DFT results

ωB97M-V/SMD//B3LYP-D4 run on the second transition state in the aqueous cleavage of the Si-Cl bond of Si(SiH3)3-Cl (a cluster model of silicon after a halogen's etch) by water, 4 further explicit waters, in pure water, associative path; at this point: Si-Cl breaks and H transfer finished: Si-Cl Wiberg bond order (bond to the leaving group) = 0.22, intrinsic atomic orbital charge on the central Si = 0.39 e, intrinsic atomic orbital charge on the leaving Cl = -0.72 e